We ran PBEsol at r2SCAN's lattice on the La–H complex (La_Hf–H_i) in monoclinic HfO2 (charge state 0, C1 symmetry) and found that its H–O bond length at the defect is 0.997 Å and its H...O separation between the hydrogen of the defect and the closest acceptor it points towards is 1.825 Å.